Simulation summary

We ran HSE06 on BaPb₃Cl₄F₄ in #99 and found that its calculated band gap Eg is 4.85 eV.